Relaxed structures from a DFT study of these cases:
- a 2-atom Zn cluster on Ta(110)
- a single Zn adatom on Ta(110)
- a 3-atom Zn cluster on Ta(110)
- a 4-atom Zn cluster on Ta(110)
- a 5-atom Zn cluster on Ta(110)
- a 6-atom Zn cluster on Ta(110)

They can include metastable forms and reference structures, such as a clean host or a free molecule. Learned potentials proposed many of the starting structures, and made any amorphous part.

A slab (Ta96Zn6), relaxed in RPBE with the first 48 atoms held:
102
Lattice="11.5673 -8.1793 0 7.7115 10.9058 0 0 0 25.8483" pbc="T T F"
Ta 7.712 -5.453 2.027
Ta 10.603 -5.452 2.027
Ta 3.856 -2.727 2.027
Ta 6.748 -2.727 2.027
Ta 9.64 -2.727 2.027
Ta 12.531 -2.727 2.027
Ta 0 0 2.027
Ta 2.892 0 2.027
Ta 5.784 0 2.027
Ta 8.676 0 2.027
Ta 11.567 0 2.027
Ta 14.459 0 2.027
Ta 1.928 2.727 2.027
Ta 4.82 2.727 2.027
Ta 7.712 2.727 2.027
Ta 10.603 2.727 2.027
Ta 13.495 2.727 2.027
Ta 16.387 2.727 2.027
Ta 3.856 5.452 2.027
Ta 6.748 5.452 2.027
Ta 9.64 5.452 2.027
Ta 12.531 5.452 2.027
Ta 5.784 8.179 2.027
Ta 8.676 8.179 2.027
Ta 9.64 -6.816 4.388
Ta 5.784 -4.09 4.388
Ta 8.676 -4.09 4.388
Ta 11.567 -4.09 4.388
Ta 1.928 -1.363 4.388
Ta 4.82 -1.363 4.388
Ta 7.712 -1.363 4.388
Ta 10.603 -1.363 4.388
Ta 13.495 -1.363 4.388
Ta 0.964 1.363 4.388
Ta 3.856 1.363 4.388
Ta 6.748 1.363 4.388
Ta 9.64 1.363 4.388
Ta 12.531 1.363 4.388
Ta 15.423 1.363 4.388
Ta 2.892 4.09 4.388
Ta 5.784 4.09 4.388
Ta 8.676 4.09 4.388
Ta 11.567 4.09 4.388
Ta 14.459 4.09 4.388
Ta 4.82 6.816 4.388
Ta 7.712 6.816 4.388
Ta 10.603 6.816 4.388
Ta 6.748 9.542 4.388
Ta 13.488 -5.455 6.738
Ta 9.651 -2.726 6.722
Ta 12.531 -2.728 6.719
Ta 15.411 -2.728 6.718
Ta 5.797 0.025 6.719
Ta 8.692 0.013 6.709
Ta 11.573 -0.002 6.715
Ta 14.459 -0.004 6.723
Ta 17.353 0.01 6.747
Ta 4.809 2.74 6.725
Ta 10.595 2.721 6.702
Ta 13.498 2.712 6.717
Ta 7.714 2.753 6.704
Ta 6.724 5.447 6.693
Ta 12.527 5.439 6.75
Ta 9.628 5.457 6.733
Ta 10.603 -5.468 6.757
Ta 6.752 -2.727 6.774
Ta 0.008 -0.006 6.768
Ta 2.896 0.01 6.751
Ta 16.403 2.727 6.758
Ta 15.431 5.444 6.78
Ta 8.679 8.189 6.767
Ta 11.556 8.155 6.774
Ta 12.51 -6.797 9.026
Ta 11.601 -4.09 9.001
Ta 14.442 -4.065 8.997
Ta 8.753 -4.042 9.022
Ta 10.63 -1.357 8.991
Ta 13.485 -1.359 8.987
Ta 16.331 -1.385 9.005
Ta 4.912 -1.284 8.982
Ta 7.798 -1.28 8.996
Ta 12.537 1.336 8.985
Ta 15.433 1.322 9.01
Ta 3.847 1.411 9.024
Ta 6.774 1.438 8.988
Ta 9.643 1.383 8.983
Ta 11.542 4.019 8.975
Ta 14.46 3.967 9.025
Ta 5.762 4.102 8.999
Ta 8.661 4.114 9.017
Ta 7.575 6.787 8.967
Ta 6.783 9.537 9.049
Ta 1.982 -1.276 9.084
Ta 17.318 4.101 9.057
Ta 10.469 6.712 9.126
Ta 13.543 6.696 9.074
Zn 3.811 -2.573 11.102
Zn 6.532 -2.587 11.11
Zn 5.517 0.108 11.14
Zn 15.144 5.62 11.105
Zn 8.779 7.99 11.084
Zn 12.179 5.654 11.16

A slab (Ta96Zn6), relaxed in PBEsol with the first 48 atoms held:
102
Lattice="11.3674 -8.038 0 7.5783 10.7173 0 0 0 25.4016" pbc="T T F"
Ta 7.579 -5.358 1.992
Ta 10.42 -5.358 1.992
Ta 3.789 -2.68 1.992
Ta 6.631 -2.68 1.992
Ta 9.473 -2.68 1.992
Ta 12.314 -2.68 1.992
Ta 0 0 1.992
Ta 2.842 0 1.992
Ta 5.684 0 1.992
Ta 8.526 0 1.992
Ta 11.367 0 1.992
Ta 14.209 0 1.992
Ta 1.895 2.68 1.992
Ta 4.737 2.68 1.992
Ta 7.579 2.68 1.992
Ta 10.42 2.68 1.992
Ta 13.262 2.68 1.992
Ta 16.104 2.68 1.992
Ta 3.789 5.358 1.992
Ta 6.631 5.358 1.992
Ta 9.473 5.358 1.992
Ta 12.314 5.358 1.992
Ta 5.684 8.038 1.992
Ta 8.526 8.038 1.992
Ta 9.473 -6.698 4.312
Ta 5.684 -4.019 4.312
Ta 8.526 -4.019 4.312
Ta 11.367 -4.019 4.312
Ta 1.895 -1.34 4.312
Ta 4.737 -1.34 4.312
Ta 7.579 -1.34 4.312
Ta 10.42 -1.34 4.312
Ta 13.262 -1.34 4.312
Ta 0.947 1.34 4.312
Ta 3.789 1.34 4.312
Ta 6.631 1.34 4.312
Ta 9.473 1.34 4.312
Ta 12.314 1.34 4.312
Ta 15.156 1.34 4.312
Ta 2.842 4.019 4.312
Ta 5.684 4.019 4.312
Ta 8.526 4.019 4.312
Ta 11.367 4.019 4.312
Ta 14.209 4.019 4.312
Ta 4.737 6.698 4.312
Ta 7.579 6.698 4.312
Ta 10.42 6.698 4.312
Ta 6.631 9.378 4.312
Ta 10.42 -5.379 6.639
Ta 6.64 -2.674 6.614
Ta 9.488 -2.691 6.605
Ta 12.319 -2.686 6.605
Ta 15.15 -2.68 6.601
Ta 2.839 0.003 6.626
Ta 5.686 0.012 6.597
Ta 8.542 0.016 6.571
Ta 11.379 -0.006 6.596
Ta 14.212 0.004 6.611
Ta 17.052 0.014 6.638
Ta 1.889 2.671 6.621
Ta 4.728 2.68 6.606
Ta 7.572 2.69 6.596
Ta 10.405 2.665 6.577
Ta 13.271 2.681 6.612
Ta 16.114 2.686 6.645
Ta 6.612 5.353 6.581
Ta 9.465 5.366 6.616
Ta 12.31 5.356 6.633
Ta 15.162 5.351 6.657
Ta 8.528 8.048 6.658
Ta 11.364 8.028 6.662
Ta 7.577 10.709 6.651
Ta 11.392 -4.028 8.845
Ta 7.666 -1.27 8.795
Ta 10.45 -1.349 8.837
Ta 13.255 -1.338 8.836
Ta 9.465 1.335 8.82
Ta 12.327 1.316 8.834
Ta 3.759 1.359 8.849
Ta 6.63 1.359 8.837
Ta 11.323 3.905 8.799
Ta 2.859 4.022 8.835
Ta 5.684 4.024 8.829
Ta 7.475 6.678 8.819
Ta 12.301 -6.69 8.874
Ta 5.746 -4 8.852
Ta 8.571 -3.982 8.899
Ta 16.051 -1.355 8.853
Ta 1.934 -1.289 8.922
Ta 4.814 -1.262 8.873
Ta 15.16 1.334 8.857
Ta 8.51 4.028 8.851
Ta 14.172 3.988 8.915
Ta 17.012 4.03 8.905
Ta 6.653 9.367 8.913
Ta 10.386 6.577 8.96
Zn 6.407 -2.202 10.942
Zn 12.045 5.325 10.91
Zn 8.757 7.778 10.879
Zn 7.212 -5.081 10.999
Zn 3.791 -2.638 10.973
Zn 5.435 -3.812 12.531
